Relaxed structures from a DFT study of Nb at the coincidence interface of Rh(111) with O-terminated α-quartz SiO2(0001)

They can include metastable forms and reference structures, such as a clean host or a free molecule. Learned potentials proposed many of the starting structures, and made any amorphous part.

A periodic cell (NbO48Rh91Si20), relaxed in r2SCAN with the first 25 atoms held:
160
Lattice="9.4058 2.3273 0 -6.7184 6.982 0 1.2485 0.1723 25.9086" pbc="T T T"
Si 6.759 2.801 22.11
Si -1.368 5.138 22.058
Si 3.538 5.823 22.062
Si 2.086 1.313 22.208
O 3.373 4.377 22.746
O -1.417 3.805 22.944
O 6.399 4.162 22.872
O -1.533 6.417 23.088
O -4.511 6.906 23.083
O 6.554 1.607 23.213
O 1.36 2.375 23.244
O 3.611 6.901 23.314
Rh -2.983 6.443 24.559
Rh 3.714 4.147 24.734
Rh -0.254 1.803 24.829
Rh 5.121 1.808 24.815
Rh 1.062 4.144 24.845
Rh 6.403 4.155 24.824
Rh -0.327 6.392 24.82
Rh 5.032 6.444 24.834
Rh 1.053 8.769 24.837
Rh 3.719 8.832 24.817
Rh 2.431 1.874 24.937
Rh -1.655 4.065 24.865
Rh 2.333 6.461 24.858
Rh 2.517 0.87 1.041
Rh 3.833 3.203 1.039
Rh 6.528 3.213 1.036
Rh -0.21 5.519 1.029
Rh 5.149 5.526 1.046
Rh 1.161 7.867 1.047
Rh -0.183 0.853 1.105
Rh -1.553 3.202 1.103
Rh 1.167 3.209 1.11
Rh -2.913 5.525 1.052
Rh 2.486 5.522 1.112
Rh -1.537 7.84 1.118
Rh 3.852 7.858 1.06
Rh 7.874 2.402 3.242
Rh -4.221 4.747 3.236
Rh -0.185 2.409 3.263
Rh 2.504 2.408 3.253
Rh 5.193 2.403 3.278
Rh -1.542 4.729 3.273
Rh 1.155 4.743 3.268
Rh 3.847 4.732 3.261
Rh 6.537 4.729 3.261
Rh -5.557 7.062 3.258
Rh -2.863 7.06 3.284
Rh -0.188 7.054 3.254
Rh 2.501 7.059 3.288
Rh 1.166 1.637 5.455
Rh 3.853 1.635 5.467
Rh 6.543 1.637 5.456
Rh -2.874 3.959 5.453
Rh -0.18 3.965 5.452
Rh 2.51 3.966 5.461
Rh 5.199 3.963 5.456
Rh 7.889 3.961 5.455
Rh -4.212 6.287 5.463
Rh -1.519 6.284 5.462
Rh 1.174 6.296 5.462
Rh 3.853 6.29 5.463
Rh 2.514 8.619 5.468
Rh 2.522 0.866 7.632
Rh 6.542 3.198 7.64
Rh -0.155 5.522 7.637
Rh 5.207 5.528 7.639
Rh -0.169 0.863 7.657
Rh -1.503 3.182 7.658
Rh 1.163 3.192 7.654
Rh 3.852 3.189 7.661
Rh -2.855 5.508 7.66
Rh 2.518 5.497 7.68
Rh -1.502 7.838 7.663
Rh 3.857 7.849 7.681
Rh 1.188 7.851 7.652
Rh 2.527 2.404 9.836
Rh 5.216 2.421 9.796
Rh -2.863 7.059 9.808
Rh -0.139 7.065 9.809
Rh 5.201 7.071 9.826
Rh -0.173 2.387 9.853
Rh 7.91 2.383 9.894
Rh -1.485 4.694 9.85
Rh 1.217 4.731 9.904
Rh 3.844 4.732 9.86
Rh 6.544 4.71 9.856
Rh -5.557 7.042 9.892
Rh 2.531 7.056 9.91
Rh 3.844 1.615 11.914
Rh -2.825 3.987 11.948
Rh -1.491 6.261 11.885
Rh 1.207 1.641 11.951
Rh 6.532 1.679 11.983
Rh -0.158 3.962 12.029
Rh 5.222 3.951 11.96
Rh 7.925 3.979 12.041
Rh 3.908 6.363 12.044
Rh -4.173 6.314 12.089
Rh 1.13 6.411 12.072
Rh 2.522 4.04 12.218
Nb 2.556 8.603 12.248
O 5.446 6.001 13.627
O 5.101 1.412 13.717
O 3.955 3.699 13.735
O 1.148 4.074 13.785
O 7.96 4.132 14.026
O 2.661 8.856 14.107
O 0.4 6.598 14.151
O -3.707 6.229 14.271
Rh -1.648 6.518 14.328
Si 4.446 2.549 14.752
Si -3.621 4.688 14.832
Si 1.164 5.333 14.835
Si 8.886 3.202 14.943
O -2.01 4.697 15.326
O 2.622 5.849 15.295
O 0.785 1.673 15.463
O 3.367 1.783 15.675
O 5.592 3.147 15.704
O 4.992 6.53 16.137
O 8.113 2.609 16.229
O 0.417 4.856 16.198
Si 1.999 1.519 16.504
Si 3.511 6.084 16.621
Si -1.084 4.621 16.713
Si 6.624 2.591 16.816
O -4.807 7.051 17.225
O -0.519 8.068 17.2
O -1.284 3.162 17.331
O 3.519 4.715 17.466
O 3.008 7.282 17.578
O 1.916 2.619 17.676
O -1.492 5.765 17.783
O 6.565 3.525 18.124
Si 3.746 8.523 18.318
Si 2.618 3.824 18.474
Si -0.972 7.159 18.456
Si 7.291 4.884 18.591
O 9.283 2.385 19.023
O 6.171 5.947 18.986
O 1.432 4.675 19.144
O -2.175 7.87 19.267
O 0.282 6.958 19.452
O 4.745 8.033 19.483
O 3.588 3.296 19.636
O -1.106 2.309 19.828
Si 5.675 6.916 20.169
Si 9.102 3.319 20.331
Si 1.054 5.783 20.253
Si 4.368 2.09 20.354
O 5.818 2.588 20.818
O 1.172 1.308 20.879
O -2.485 5.296 20.901
O 2.361 6.296 21.037
O 4.897 6.005 21.228
O 0.075 5.165 21.355
O 8.278 2.657 21.547
O 3.572 1.617 21.672

A periodic cell (NbO48Rh91Si20), relaxed in r2SCAN with the first 25 atoms held:
160
Lattice="9.4058 2.3273 0 -6.7184 6.982 0 1.2485 0.1723 25.9086" pbc="T T T"
Si 6.759 2.801 22.11
Si -1.368 5.138 22.058
Si 3.538 5.823 22.062
Si 2.086 1.313 22.208
O 3.373 4.377 22.746
O -1.417 3.805 22.944
O 6.399 4.162 22.872
O -1.533 6.417 23.088
O -4.511 6.906 23.083
O 6.554 1.607 23.213
O 1.36 2.375 23.244
O 3.611 6.901 23.314
Rh -2.983 6.443 24.559
Rh 3.714 4.147 24.734
Rh -0.254 1.803 24.829
Rh 5.121 1.808 24.815
Rh 1.062 4.144 24.845
Rh 6.403 4.155 24.824
Rh -0.327 6.392 24.82
Rh 5.032 6.444 24.834
Rh 1.053 8.769 24.837
Rh 3.719 8.832 24.817
Rh 2.431 1.874 24.937
Rh -1.655 4.065 24.865
Rh 2.333 6.461 24.858
Rh 2.508 0.873 1.048
Rh 3.825 3.203 1.035
Rh 6.52 3.214 1.04
Rh -0.217 5.52 1.03
Rh 1.155 7.866 1.046
Rh -0.191 0.855 1.107
Rh -1.559 3.202 1.102
Rh 1.158 3.209 1.112
Rh -2.921 5.526 1.054
Rh 2.48 5.522 1.115
Rh 5.142 5.528 1.05
Rh -1.545 7.84 1.118
Rh 3.845 7.86 1.058
Rh 7.86 2.402 3.241
Rh -4.234 4.746 3.242
Rh -0.202 2.409 3.269
Rh 2.489 2.409 3.258
Rh 5.18 2.405 3.274
Rh -1.556 4.728 3.274
Rh 1.135 4.744 3.269
Rh 3.828 4.736 3.262
Rh 6.52 4.727 3.268
Rh -5.573 7.061 3.261
Rh -2.879 7.061 3.287
Rh -0.205 7.056 3.253
Rh 2.483 7.059 3.288
Rh 1.145 1.637 5.47
Rh 3.828 1.632 5.469
Rh 6.517 1.637 5.459
Rh -2.897 3.96 5.454
Rh -0.2 3.965 5.456
Rh 2.482 3.958 5.457
Rh 5.169 3.958 5.457
Rh 7.865 3.958 5.462
Rh -4.236 6.294 5.466
Rh -1.543 6.286 5.464
Rh 1.15 6.295 5.466
Rh 3.825 6.289 5.465
Rh 2.488 8.621 5.466
Rh -1.55 3.199 7.632
Rh 3.835 3.207 7.638
Rh -0.187 5.522 7.644
Rh 5.174 5.526 7.638
Rh -0.194 0.867 7.672
Rh 2.47 0.867 7.673
Rh 1.128 3.196 7.675
Rh 6.533 3.191 7.664
Rh -2.888 5.514 7.662
Rh 2.478 5.511 7.7
Rh -1.544 7.845 7.664
Rh 3.823 7.826 7.655
Rh 1.158 7.851 7.656
Rh 5.166 2.428 9.798
Rh -1.519 4.689 9.848
Rh 6.5 4.716 9.837
Rh -2.903 7.069 9.806
Rh -0.192 7.065 9.814
Rh 5.173 7.074 9.818
Rh -0.179 2.388 9.905
Rh 2.487 2.407 9.875
Rh 7.852 2.406 9.881
Rh 1.176 4.736 9.906
Rh 3.801 4.748 9.851
Rh -5.565 7.093 9.912
Rh 2.493 7.071 9.955
Rh 3.807 1.583 11.945
Rh -2.844 3.947 11.938
Rh 5.136 3.962 11.946
Rh -1.571 6.272 11.89
Rh 6.508 1.679 11.994
Rh -0.175 3.984 12.024
Rh 7.811 4.01 12.031
Rh 3.884 6.354 12.037
Rh 2.484 8.63 12.02
Rh -4.199 6.295 12.063
Rh 1.077 6.365 12.072
Nb 1.139 1.567 12.178
Rh 2.479 3.965 12.221
O 5.426 6.013 13.624
O 0.451 0.389 13.748
O 5.028 1.414 13.731
O 3.931 3.739 13.741
O 1.115 3.994 13.831
O 7.855 4.351 14.032
O 0.387 6.553 14.115
O -3.71 6.222 14.281
Rh -1.67 6.517 14.339
Si 4.362 2.555 14.752
Si -3.62 4.682 14.835
Si 1.152 5.305 14.829
Si 8.874 3.443 14.864
O -2.011 4.707 15.342
O 2.617 5.84 15.263
O 3.182 1.851 15.6
O 5.512 3.088 15.732
O 0.559 1.9 15.765
O 8.075 2.429 15.853
O 4.987 6.514 16.136
O 0.414 4.908 16.222
Si 1.909 1.579 16.575
Si 3.5 6.065 16.598
Si 6.686 2.508 16.679
Si -1.088 4.662 16.732
O -4.866 7.054 17.171
O -0.439 8.006 17.154
O -1.268 3.212 17.356
O 3.504 4.697 17.444
O 2.989 7.262 17.551
O 1.988 2.572 17.83
O -1.523 5.793 17.805
O 6.759 3.447 17.984
Si 3.756 8.489 18.288
Si -0.969 7.19 18.448
Si 2.64 3.858 18.526
Si 7.332 4.833 18.564
O 9.304 2.323 19.04
O 6.15 5.808 19.008
O 1.435 4.723 19.142
O -2.171 7.968 19.201
O 4.81 7.979 19.393
O 0.248 6.982 19.488
O 3.623 3.403 19.708
O -1.077 2.264 19.809
Si 5.698 6.864 20.14
Si 9.114 3.276 20.332
Si 1.046 5.81 20.268
Si 4.371 2.133 20.351
O 5.835 2.595 20.809
O 1.181 1.279 20.877
O -2.457 5.257 20.863
O 2.362 6.315 21.043
O 4.896 6.023 21.235
O 0.087 5.172 21.375
O 8.282 2.642 21.556
O 3.571 1.615 21.652

A periodic cell (NbO48Rh91Si20), relaxed in r2SCAN with the first 25 atoms held:
160
Lattice="9.4058 2.3273 0 -6.7184 6.982 0 1.2485 0.1723 25.9086" pbc="T T T"
Si 6.759 2.801 22.11
Si -1.368 5.138 22.058
Si 3.538 5.823 22.062
Si 2.086 1.313 22.208
O 3.373 4.377 22.746
O -1.417 3.805 22.944
O 6.399 4.162 22.872
O -1.533 6.417 23.088
O -4.511 6.906 23.083
O 6.554 1.607 23.213
O 1.36 2.375 23.244
O 3.611 6.901 23.314
Rh -2.983 6.443 24.559
Rh 3.714 4.147 24.734
Rh -0.254 1.803 24.829
Rh 5.121 1.808 24.815
Rh 1.062 4.144 24.845
Rh 6.403 4.155 24.824
Rh -0.327 6.392 24.82
Rh 5.032 6.444 24.834
Rh 1.053 8.769 24.837
Rh 3.719 8.832 24.817
Rh 2.431 1.874 24.937
Rh -1.655 4.065 24.865
Rh 2.333 6.461 24.858
Rh 2.519 0.862 1.034
Rh 3.835 3.194 1.03
Rh 6.529 3.207 1.033
Rh -2.91 5.516 1.049
Rh -0.209 5.51 1.025
Rh 5.152 5.523 1.043
Rh 1.164 7.859 1.039
Rh -0.182 0.847 1.101
Rh -1.552 3.194 1.101
Rh 1.167 3.199 1.106
Rh 2.489 5.512 1.105
Rh -1.535 7.829 1.109
Rh 3.855 7.851 1.055
Rh 2.51 2.39 3.246
Rh 7.878 2.386 3.232
Rh -4.215 4.733 3.234
Rh 3.85 4.715 3.242
Rh -5.554 7.045 3.243
Rh -0.186 7.039 3.241
Rh -0.18 2.391 3.262
Rh 5.199 2.387 3.259
Rh -1.535 4.712 3.269
Rh 1.161 4.727 3.255
Rh 6.538 4.712 3.258
Rh -2.859 7.044 3.273
Rh 2.504 7.044 3.276
Rh 6.544 1.615 5.436
Rh -2.87 3.934 5.446
Rh -0.173 3.935 5.44
Rh 2.513 3.932 5.444
Rh 5.196 3.934 5.436
Rh 7.893 3.939 5.447
Rh -4.204 6.268 5.449
Rh 1.179 6.266 5.438
Rh 3.859 6.262 5.445
Rh 2.52 8.592 5.446
Rh 1.178 1.608 5.453
Rh 3.855 1.61 5.455
Rh -1.514 6.258 5.452
Rh -0.162 0.824 7.641
Rh -1.498 3.142 7.636
Rh 6.556 3.146 7.634
Rh 3.859 3.156 7.648
Rh -2.841 5.483 7.641
Rh -0.149 5.499 7.613
Rh 5.206 5.487 7.617
Rh -1.505 7.819 7.646
Rh 1.196 7.813 7.617
Rh 2.515 0.837 7.652
Rh 1.177 3.16 7.651
Rh 2.524 5.475 7.651
Rh 3.867 7.812 7.651
Rh -0.146 2.381 9.849
Rh 5.213 2.394 9.799
Rh 7.921 2.385 9.825
Rh -1.492 4.673 9.793
Rh 1.206 4.692 9.812
Rh 3.857 4.698 9.822
Rh 6.57 4.698 9.778
Rh -5.52 7.025 9.827
Rh -2.845 7.037 9.79
Rh -0.13 7.034 9.775
Rh 5.229 7.034 9.785
Rh 2.506 2.382 9.919
Rh 2.558 7.032 9.889
Rh 3.885 1.644 11.95
Rh 6.591 1.605 11.919
Rh -2.811 3.924 11.912
Rh 5.248 3.914 11.918
Rh 1.214 6.276 11.941
Rh 1.187 1.526 12.04
Rh -0.119 3.917 11.973
Rh 7.885 3.97 12.003
Rh -4.187 6.23 11.995
Rh -1.455 6.221 11.955
Rh 3.915 6.263 11.993
Rh 2.523 8.575 12.022
Rh 2.633 3.864 12.378
O 1.004 4.943 13.547
O 5.472 5.805 13.63
O 9.781 2.491 13.745
O 4.546 1.625 13.952
O 7.992 4.423 13.971
Nb -2.009 6.711 14.12
O 3.259 3.851 14.331
O -3.879 6.014 14.262
Si 8.92 3.402 14.796
O -0.258 6.777 14.859
Si 5.695 6.813 14.861
Si 0.932 5.673 14.998
Si 4.069 2.735 15.097
O -2.139 4.823 15.403
O 2.319 6.328 15.465
O 0.666 1.816 15.673
O 5.447 3.195 15.786
O 8.014 2.548 15.859
O 3.282 1.716 16.094
O 4.849 6.36 16.135
O 0.39 4.692 16.167
Si 1.814 1.483 16.74
Si 6.641 2.594 16.705
Si -1.119 4.648 16.729
Si 3.353 6.052 16.679
O -0.433 8.096 17.22
O -1.347 3.201 17.336
O 3.225 4.553 17.273
O -5.001 6.936 17.251
O -1.446 5.814 17.797
O 3.044 7.086 17.871
O 1.71 2.478 18.002
O 6.692 3.492 18.043
Si 2.496 3.784 18.52
Si -0.951 7.223 18.467
Si 3.7 8.438 18.456
Si 7.278 4.876 18.591
O 6.108 5.891 18.995
O 9.225 2.319 19.102
O 1.383 4.728 19.174
O -2.183 7.942 19.228
O 0.256 7.015 19.519
O 3.609 3.384 19.611
O 4.789 8.074 19.578
O -1.119 2.309 19.83
Si 5.688 6.89 20.191
Si 4.361 2.147 20.334
Si 1.043 5.835 20.292
Si 9.086 3.326 20.358
O 5.819 2.62 20.808
O 1.161 1.318 20.884
O -2.432 5.257 20.857
O 2.383 6.326 21.031
O 4.919 5.999 21.264
O 0.103 5.202 21.415
O 3.557 1.644 21.638
O 8.284 2.669 21.585

A slab (NbO48Rh91Si20), relaxed in r2SCAN with the first 25 atoms held:
160
Lattice="9.4058 2.3273 0 -6.7184 6.982 0 0 0 39.36" pbc="T T F"
Si 6.759 2.801 15.211
Si -1.368 5.138 15.159
Si 3.538 5.823 15.162
Si 2.086 1.313 15.308
O 3.373 4.377 15.846
O -1.417 3.805 16.044
O 6.399 4.162 15.973
O -1.533 6.417 16.189
O -4.511 6.906 16.183
O 1.36 2.375 16.344
O -0.164 8.589 16.314
O 3.611 6.901 16.414
Rh -2.983 6.443 17.659
Rh 3.714 4.147 17.835
Rh -0.254 1.803 17.93
Rh 5.121 1.808 17.916
Rh 1.062 4.144 17.946
Rh 6.403 4.155 17.924
Rh -0.327 6.392 17.92
Rh 5.032 6.444 17.935
Rh -5.687 6.505 17.917
Rh 1.053 8.769 17.938
Rh 2.431 1.874 18.037
Rh -1.655 4.065 17.965
Rh 2.333 6.461 17.959
O -1.001 1.52 6.521
O 3.753 2.573 6.524
O -4.152 4.891 6.541
O 0.389 6.098 6.499
O 3.197 3.743 7.477
O -4.7 6.043 7.519
O -0.061 7.264 7.515
O -1.517 2.641 7.555
Si 0.863 6.034 8.044
Si -0.589 1.413 8.084
Si 4.124 2.561 8.1
Si -3.801 4.827 8.119
O 2.37 6.281 8.497
O 0.895 1.69 8.589
O 5.585 2.902 8.634
O -2.347 5.132 8.689
O 3.455 1.508 9.122
O 8.157 2.639 9.062
O 0.232 5.004 9.109
O 4.899 6.106 9.12
Si 1.969 1.363 9.744
Si 6.693 2.543 9.746
Si 3.397 5.959 9.695
Si -1.219 4.815 9.79
O 3.218 4.476 10.316
O -4.939 6.849 10.317
O -0.263 8.046 10.334
O -1.294 3.299 10.352
O 3.13 7.005 10.9
O 1.788 2.398 10.979
O 6.609 3.579 10.982
O -1.412 5.826 11.039
Si -5.676 6.041 11.513
Si -2.098 2.579 11.567
Si 2.478 3.737 11.562
Si -0.885 7.245 11.597
O -3.245 3.573 12.082
O 1.356 4.686 12.218
O 2.533 9.225 12.168
O -2.123 8.015 12.295
O 3.552 3.384 12.713
O -4.611 5.718 12.671
O 0.296 7.032 12.68
O -1.087 2.244 12.79
Si -3.702 4.544 13.282
Si -0.312 0.956 13.398
Si 4.353 2.176 13.425
Si 1.046 5.782 13.368
O 5.796 2.665 13.923
O 1.147 1.296 13.987
O -2.449 5.266 13.983
O 2.383 6.269 14.118
O 4.921 5.987 14.36
O 0.098 5.157 14.498
O 8.267 2.674 14.642
O 3.553 1.637 14.725
Rh 5.076 3.376 20.045
Rh 7.772 3.387 20.047
Rh 1.03 5.693 20.044
Rh 1.055 1.032 20.12
Rh 3.758 1.044 20.055
Rh -3.012 3.377 20.058
Rh -0.312 3.377 20.12
Rh 2.404 3.382 20.12
Rh -4.313 5.705 20.069
Rh -1.671 5.699 20.059
Rh 3.727 5.693 20.122
Rh -0.295 8.012 20.128
Rh 2.405 8.042 20.059
Rh -1.639 2.58 22.281
Rh 1.048 2.581 22.293
Rh 3.739 2.577 22.26
Rh 6.426 2.581 22.284
Rh 9.105 2.576 22.258
Rh -2.986 4.922 22.25
Rh -0.304 4.905 22.293
Rh 2.39 4.913 22.28
Rh 5.079 4.906 22.266
Rh -4.325 7.233 22.268
Rh -1.628 7.237 22.294
Rh 1.044 7.23 22.274
Rh 3.734 7.233 22.294
Rh -0.294 1.804 24.471
Rh 2.401 1.802 24.478
Rh 5.078 1.804 24.487
Rh -1.648 4.136 24.47
Rh 1.046 4.138 24.475
Rh 3.739 4.129 24.465
Rh 6.418 4.134 24.467
Rh -5.667 6.459 24.472
Rh -2.983 6.461 24.472
Rh -0.296 6.463 24.486
Rh 2.395 6.466 24.473
Rh 5.08 6.461 24.472
Rh 1.046 8.789 24.475
Rh 2.375 3.378 26.647
Rh 7.78 3.371 26.649
Rh 1.053 1.04 26.674
Rh 3.742 1.032 26.689
Rh -2.985 3.354 26.668
Rh -0.292 3.36 26.682
Rh 5.075 3.36 26.679
Rh -4.322 5.689 26.682
Rh -1.634 5.673 26.666
Rh 1.045 5.703 26.676
Rh 3.738 5.688 26.687
Rh -0.297 8.023 26.706
Rh 2.397 8.026 26.673
Rh -1.637 2.599 28.847
Rh 2.389 4.916 28.842
Rh 1.057 2.588 28.858
Rh 3.741 2.58 28.878
Rh 6.414 2.585 28.885
Rh 9.103 2.597 28.851
Rh -2.974 4.917 28.857
Rh -0.29 4.923 28.86
Rh 5.082 4.904 28.865
Rh 3.739 7.246 28.857
Rh -4.315 7.25 28.861
Rh -1.638 7.255 28.927
Rh 1.044 7.253 28.861
Rh -0.328 1.814 31.009
Rh 2.376 1.798 31.028
Rh 1.071 4.109 31.009
Rh -1.612 4.173 31.025
Rh 3.742 4.166 31.027
Rh 6.433 4.165 31.026
Rh -3.082 6.404 31.041
Rh -0.203 6.409 31.043
Rh 5.059 6.443 31.016
Rh -5.661 6.468 31.017
Rh 2.385 6.498 31.019
Rh 1.062 8.78 31.031
Nb 5.073 1.914 31.128
Rh -1.651 7.336 32.883

A slab (NbO48Rh91Si20, net moment 3.8 μB), relaxed in r2SCAN with the first 25 atoms held:
160
Lattice="9.4058 2.3273 0 -6.7184 6.982 0 0 0 39.36" pbc="T T F"
Si 6.759 2.801 15.211
Si -1.368 5.138 15.159
Si 3.538 5.823 15.162
Si 2.086 1.313 15.308
O 3.373 4.377 15.846
O -1.417 3.805 16.044
O 6.399 4.162 15.973
O -1.533 6.417 16.189
O -4.511 6.906 16.183
O 1.36 2.375 16.344
O -0.164 8.589 16.314
O 3.611 6.901 16.414
Rh -2.983 6.443 17.659
Rh 3.714 4.147 17.835
Rh -0.254 1.803 17.93
Rh 5.121 1.808 17.916
Rh 1.062 4.144 17.946
Rh 6.403 4.155 17.924
Rh -0.327 6.392 17.92
Rh 5.032 6.444 17.935
Rh -5.687 6.505 17.917
Rh 1.053 8.769 17.938
Rh 2.431 1.874 18.037
Rh -1.655 4.065 17.965
Rh 2.333 6.461 17.959
O -1.006 1.521 6.525
O 3.759 2.567 6.522
O -4.148 4.896 6.542
O 0.381 6.107 6.501
O 3.198 3.739 7.47
O -4.701 6.045 7.521
O -0.064 7.269 7.524
O -1.517 2.644 7.559
Si 0.86 6.036 8.044
Si -0.591 1.414 8.087
Si 4.125 2.56 8.099
Si -3.801 4.83 8.121
O 2.369 6.277 8.492
O 0.896 1.687 8.588
O 5.584 2.907 8.636
O -2.35 5.136 8.695
O 3.456 1.509 9.123
O 8.156 2.641 9.066
O 0.231 5.003 9.107
O 4.899 6.105 9.118
Si 1.97 1.363 9.743
Si 6.691 2.544 9.748
Si 3.395 5.96 9.693
Si -1.219 4.814 9.792
O 3.218 4.478 10.316
O -4.936 6.85 10.319
O -0.269 8.047 10.335
O -1.295 3.298 10.352
O 3.126 7.009 10.895
O 1.787 2.4 10.976
O 6.607 3.579 10.986
O -1.407 5.822 11.043
Si -5.677 6.042 11.512
Si -2.098 2.58 11.568
Si 2.479 3.737 11.561
Si -0.884 7.244 11.599
O -3.244 3.576 12.082
O 1.358 4.685 12.22
O 2.532 9.228 12.167
O -2.123 8.009 12.3
O 3.555 3.382 12.71
O -4.617 5.714 12.673
O 0.301 7.034 12.678
O -1.087 2.246 12.791
Si -3.703 4.544 13.283
Si -0.313 0.957 13.398
Si 4.353 2.175 13.425
Si 1.046 5.783 13.368
O 5.796 2.665 13.923
O 1.147 1.296 13.987
O -2.452 5.267 13.986
O 2.384 6.27 14.119
O 4.922 5.984 14.36
O 0.097 5.159 14.496
O 8.267 2.674 14.642
O 3.553 1.639 14.727
Rh 5.073 3.375 20.046
Rh 7.77 3.384 20.049
Rh 1.031 5.691 20.044
Rh 1.056 1.028 20.12
Rh 3.757 1.041 20.053
Rh -3.014 3.374 20.057
Rh -0.313 3.374 20.118
Rh 2.403 3.379 20.121
Rh -4.315 5.701 20.072
Rh -1.672 5.697 20.059
Rh 3.726 5.691 20.126
Rh -0.295 8.01 20.127
Rh 2.403 8.04 20.058
Rh -1.639 2.573 22.279
Rh 1.046 2.579 22.292
Rh 3.736 2.572 22.257
Rh 6.426 2.576 22.284
Rh 9.105 2.573 22.26
Rh -2.986 4.916 22.251
Rh -0.309 4.902 22.289
Rh 2.386 4.912 22.286
Rh 5.077 4.9 22.27
Rh -4.326 7.23 22.269
Rh -1.629 7.232 22.291
Rh 1.042 7.228 22.273
Rh 3.735 7.23 22.3
Rh -0.297 1.802 24.481
Rh 2.396 1.798 24.48
Rh 5.077 1.798 24.479
Rh -1.647 4.132 24.474
Rh 1.04 4.132 24.478
Rh 3.737 4.122 24.46
Rh 6.42 4.128 24.469
Rh -5.67 6.46 24.474
Rh -2.983 6.457 24.472
Rh -0.3 6.456 24.484
Rh 2.39 6.457 24.471
Rh 5.077 6.458 24.469
Rh 1.043 8.787 24.478
Rh -2.999 3.363 26.638
Rh 2.401 3.373 26.643
Rh 2.396 7.998 26.644
Rh 1.04 1.036 26.679
Rh 3.731 1.032 26.684
Rh -0.298 3.349 26.691
Rh 5.083 3.356 26.677
Rh 7.769 3.358 26.682
Rh -4.334 5.691 26.683
Rh -1.638 5.677 26.69
Rh 1.041 5.68 26.68
Rh 3.736 5.684 26.679
Rh -0.289 8.016 26.703
Rh 2.392 4.912 28.843
Rh 5.077 4.907 28.845
Rh 3.737 7.235 28.849
Rh -1.63 2.583 28.898
Rh 1.044 2.571 28.897
Rh 3.732 2.583 28.852
Rh 6.423 2.583 28.88
Rh 9.102 2.591 28.894
Rh -2.987 4.905 28.851
Rh -0.3 4.907 28.879
Rh -4.327 7.24 28.873
Rh -1.642 7.236 28.884
Rh 1.053 7.235 28.856
Nb -0.298 1.806 31.019
Rh 2.383 1.775 31.046
Rh -1.615 4.147 31.048
Rh 1.055 4.132 31.035
Rh 3.694 4.135 31.011
Rh 6.418 4.143 31.037
Rh 5.092 6.424 31.012
Rh -5.68 6.453 31.034
Rh 2.41 6.492 31.012
Rh 1.02 8.808 31.047
Rh 5.083 1.907 31.056
Rh -3.078 6.415 31.054
Rh -0.212 6.404 31.06
Rh -1.646 7.237 32.871
